DFT results

DFT-r2SCAN predicts that a random substitutional alloy of Li<sub>x</sub>Ag<sub>1−x</sub>TaO<sub>3</sub> (x = 0.75) in R3c, #161 has a mixing energy of 22.1 meV/atom, an interaction parameter of 0.590 eV per shared site, a density of 7.82 g/cm³ and a volume above Vegard's law of 1.7 %.

DFT-r2SCAN predicts that a random substitutional alloy of MgGe<sub>x</sub>Si<sub>1−x</sub>As<sub>2</sub> (x = 0.625) in I-42d, #122 has a mixing energy of 0.5 meV/atom, an interaction parameter of 0.009 eV per shared site, a density of 3.95 g/cm³ and a volume above Vegard's law of 0.0 %.

DFT-r2SCAN predicts that a random substitutional alloy of ZnSe<sub>1−x</sub>S<sub>x</sub> (x = 0.636) in F-43m, #216 has a mixing energy of 7.6 meV/atom, an interaction parameter of 0.066 eV per shared site, a density of 4.60 g/cm³ and a volume above Vegard's law of -0.1 %.

DFT-r2SCAN predicts that a random alloy of InV0.25P0.75O4 in Cmcm has a mixing energy of 5.5 meV/atom, an interaction parameter of 0.177 eV per shared site, a density of 4.76 g/cm³ and a volume above Vegard's law of -0.1 %.

DFT-r2SCAN gives a random substitutional alloy of ZnSe<sub>1−x</sub>O<sub>x</sub> (x = 0.036) in P6<sub>3</sub>mc, #186 a mixing energy of 17.0 meV/atom, an interaction parameter of 0.985 eV per shared site, a density of 5.30 g/cm³ and a volume above Vegard's law of -0.1 %.

DFT-r2SCAN gives a random substitutional alloy of Mg<sub>x</sub>Zn<sub>1−x</sub>SiN<sub>2</sub> (x = 0.625) in Pna2<sub>1</sub>, #33 a mixing energy of -0.9 meV/atom, an interaction parameter of -0.016 eV per shared site, a density of 3.80 g/cm³ and a volume above Vegard's law of 0.0 %.

r2SCAN+rVV10 predicts that a random substitutional alloy of Mo(Se<sub>1−x</sub>Te<sub>x</sub>)<sub>2</sub> (x = 0.0605) in R3m, #160 has a mixing energy of 3.9 meV/atom, an interaction parameter of 0.102 eV per shared site, a density of 6.84 g/cm³ and a volume above Vegard's law of 0.4 %.

DFT-r2SCAN predicts that a random substitutional alloy of Zr<sub>1−x</sub>Mg<sub>x</sub> (x = 0.5) in P6<sub>3</sub>/mmc, #194 has a mixing energy of 67.5 meV/atom, an interaction parameter of 0.270 eV per shared site, a density of 4.24 g/cm³ and a volume above Vegard's law of -1.8 %.

DFT-r2SCAN gives a random substitutional alloy of Ta<sub>5</sub>Si<sub>0.75</sub>Ge<sub>2.25</sub> in I4/mcm, #140 a mixing energy of 2.2 meV/atom, an interaction parameter of 0.032 eV per shared site, a density of 13.85 g/cm³ and a volume above Vegard's law of 0.0 %.

r2SCAN+rVV10 gives a random alloy of W0.5Mo0.5S2 in P63/mmc a mixing energy of -1.7 meV/atom, an interaction parameter of -0.020 eV per shared site, a density of 6.24 g/cm³ and a volume above Vegard's law of 0.0 %.

r2SCAN+U gives a random substitutional alloy of Bi<sub>2</sub>FeAl<sub>3</sub>O<sub>9</sub> in Pbam, #55 a mixing energy of 9.3 meV/atom, an interaction parameter of 0.186 eV per shared site, a net spin moment of 0.00 μB/atom, a density of 6.26 g/cm³ and a volume above Vegard's law of 0.0 %.

r2SCAN+rVV10 predicts that a random substitutional alloy of Pb<sub>x</sub>Hg<sub>1−x</sub>Te (x = 0.733) in Fm-3m, #225 has a mixing energy of 24.5 meV/atom, an interaction parameter of 0.250 eV per shared site, a density of 8.26 g/cm³ and a volume above Vegard's law of 3.5 %.

DFT-r2SCAN gives a random substitutional alloy of Cu<sub>3</sub>Sb<sub>0.75</sub>As<sub>0.25</sub>S<sub>4</sub> in I-42m, #121 (remark: The semilocal gap was 0.08 eV narrower at other k-points than at the end members' valleys, so the gap is too wide by about that) a mixing energy of 1.9 meV/atom, an interaction parameter of 0.080 eV per shared site, a density of 4.67 g/cm³ and a volume above Vegard's law of 0.0 %.

r2SCAN+rVV10 predicts that a random substitutional alloy of As<sub>2</sub>S<sub>2.25</sub>Se<sub>0.75</sub> in P2<sub>1</sub>/c, #14 has a mixing energy of 3.0 meV/atom, an interaction parameter of 0.027 eV per shared site, a density of 3.84 g/cm³ and a volume above Vegard's law of 0.3 %.

DFT-r2SCAN predicts that a random substitutional alloy of (Ga<sub>x</sub>Sc<sub>1−x</sub>)<sub>2</sub>O<sub>3</sub> (x = 0.9375) in C2/m, #12 has a mixing energy of 14.7 meV/atom, an interaction parameter of 0.628 eV per shared site, a density of 5.76 g/cm³ and a volume above Vegard's law of 0.3 %.

DFT-r2SCAN predicts that a random substitutional alloy of V<sub>2.25</sub>Fe<sub>0.75</sub>Se<sub>4</sub> in C2/m, #12 has a mixing energy of 14.1 meV/atom, an interaction parameter of 0.176 eV per shared site, a density of 5.78 g/cm³ and a volume above Vegard's law of -1.9 %.

DFT-r2SCAN predicts that a random substitutional alloy of Ni<sub>3</sub>Pt<sub>0.25</sub>Al<sub>0.75</sub> in Pm-3m, #221 has a mixing energy of 23.7 meV/atom, an interaction parameter of 0.505 eV per shared site, a net spin moment of 0.33 μB/atom, a density of 9.08 g/cm³ and a volume above Vegard's law of 0.2 %.

DFT-r2SCAN predicts that a random substitutional alloy of Nb<sub>x</sub>W<sub>1−x</sub>B (x = 0.233) in Cmcm, #63 has a mixing energy of -15.7 meV/atom, an interaction parameter of -0.175 eV per shared site, a density of 13.64 g/cm³ and a volume above Vegard's law of -0.3 %.

DFT-r2SCAN predicts that a random substitutional alloy of YDyO<sub>3</sub> in Ia-3, #206 has a mixing energy of 0.1 meV/atom, an interaction parameter of 0.001 eV per shared site, a density of 6.67 g/cm³ and a volume above Vegard's law of 0.0 %.

DFT-r2SCAN gives a random substitutional alloy of Cu<sub>2</sub>Cd<sub>0.375</sub>Zn<sub>0.625</sub>GeS<sub>4</sub> in Pmn2<sub>1</sub>, #31 a mixing energy of 3.4 meV/atom, an interaction parameter of 0.115 eV per shared site, a density of 4.49 g/cm³ and a volume above Vegard's law of 0.0 %.

DFT-r2SCAN gives a random substitutional alloy of Al<sub>x</sub>Ti<sub>1−x</sub>N (x = 0.875) in P6<sub>3</sub>mc, #186 a mixing energy of 106.0 meV/atom, an interaction parameter of 1.939 eV per shared site, a net spin moment of 0.06 μB/atom, a density of 3.39 g/cm³ and a volume above Vegard's law of 1.4 %.

DFT-r2SCAN gives a random substitutional alloy of MgGe<sub>x</sub>Si<sub>1−x</sub>As<sub>2</sub> (x = 0.375) in I-42d, #122 a mixing energy of 0.5 meV/atom, an interaction parameter of 0.009 eV per shared site, a density of 3.81 g/cm³ and a volume above Vegard's law of 0.0 %.

DFT-r2SCAN predicts that a random alloy of Ba0.125Sr0.875Cu2O2 in I41/amd has a mixing energy of 1.2 meV/atom, an interaction parameter of 0.053 eV per shared site, a density of 5.67 g/cm³ and a volume above Vegard's law of 0.0 %.

DFT-r2SCAN predicts that a random substitutional alloy of Mn<sub>x</sub>Hf<sub>1−x</sub>CoGe (x = 0.75) in Pnma, #62 has a mixing energy of 20.3 meV/atom, an interaction parameter of 0.325 eV per shared site, a net spin moment of 1.09 μB/atom, a density of 8.78 g/cm³ and a volume above Vegard's law of 1.5 %.